Task: estimate the r2SCAN+D3(BJ) result for As substituting for S (next to 2 Hf and 1 Sn) in HfSnS4 (C2/m) (1 in 24).
Answer: substitutional energy 2.83 eV

Q: What does HSE06 give for a (11-20)-oriented LiCl surface (P6_3/mmc) (thickness t = 10.6 Å)?
A: The computed energy band gap is 7.37 eV.
Experimentally, bulk LiCl (rock salt, Fm-3m) has a band gap of 9.4 eV (mostly low-temperature values).

Q: What does PBEsol give for a neutral arsenic vacancy in LaPtAs (P6_3/mmc) (supercell of 36 atoms)?
A: The density of states N(E) averaged over approximately EF ± 0.4 eV is 0.351 states/eV per atom.

Task: estimate the HSEsol result for a (10-10)-oriented Fe3Al2Ge surface (P6_3/mmc) (thickness t = 4.2 Å).
Answer: work function φ 4.30 eV